First-principles data

* Ta2MoN5 (space group P-1): DFT-r2SCAN volume 12.6 Å³/atom
* InTa$_{2}$N$_{2}$ (space group Amm2): DFT-r2SCAN volume 14.2 Å³/atom
* CrV$_{3}$O$_{6}$ (space group P1): r²SCAN+U volume 10.0 Å³/atom
* Mn3Te4 (space group C2/m): DFT-r2SCAN volume 26.3 Å³/atom
* MnAlB (space group Cmcm): DFT-r2SCAN volume 10.5 Å³/atom
* Ag4P3 (space group R-3): r²SCAN+rVV10 volume 18.0 Å³/atom
* CoAgSnGe$_{2}$ (space group P$\bar{4}$2$_{1}$m): DFT-r2SCAN volume 17.4 Å³/atom
* InMoO (space group P$\bar{3}$): DFT-r2SCAN volume 16.6 Å³/atom
* Mn$_{2}$GaC MAX phase: DFT-r2SCAN volume 11.3 Å³/atom
* InMo2N3 (space group Cmcm): DFT-r2SCAN volume 11.4 Å³/atom
* Mn$_{4}$Ir$_{2}$Zn$_{2}$C (space group P4/mmm): DFT-r2SCAN volume 12.9 Å³/atom
* Sr2ZrSe4 (space group Pbam): r²SCAN+rVV10 volume 28.1 Å³/atom
* Sn$_{2}$Nb$_{2}$O$_{5}$ (space group P$\bar{1}$): r²SCAN+rVV10 volume 15.9 Å³/atom
* Ti2NbAl2 (space group P21/m): DFT-r2SCAN volume 16.6 Å³/atom
* Sc$_{2}$Au$_{3}$P$_{4}$ (space group P$\bar{1}$): r²SCAN+rVV10 volume 19.4 Å³/atom
* MgZrSe$_{3}$ (space group Fddd): r²SCAN+rVV10 volume 23.8 Å³/atom
* AgNiPS4 (space group Pnma): r²SCAN+rVV10 volume 18.5 Å³/atom
* AgGa$_{4}$P$_{3}$Se$_{2}$ (space group Cmc2$_{1}$): r²SCAN+rVV10 volume 21.7 Å³/atom
* Sc$_{3}$Mn$_{2}$Si$_{3}$ (space group Cmcm): DFT-r2SCAN volume 16.9 Å³/atom
* Ca$_{4}$TiAs$_{4}$ (space group P2$_{1}$2$_{1}$2$_{1}$): DFT-r2SCAN volume 25.1 Å³/atom
* Cu2MgSiTe4 (space group I-42m): r²SCAN+rVV10 volume 27.4 Å³/atom
* Sc$_{3}$TiMnP$_{5}$ (space group R3m): r²SCAN+rVV10 volume 17.1 Å³/atom
* LiZn$_{3}$Sc$_{2}$S$_{6}$ (space group R3m): r²SCAN+rVV10 volume 18.6 Å³/atom
* Ta$_{3}$Al$_{3}$Bi$_{4}$ (space group Cm): r²SCAN+rVV10 volume 24.1 Å³/atom